Calculated properties

* Ni2Mn2Co2CuFe (space group P4mm): DFT-PBEsol (remark: doubtful: it includes the strain energy of another functional's geometry) energy of mixing ΔE_mix (reference states: FeCoMnNi and CuCoMnNi, both in space group P4mm) -2.983 meV atom⁻¹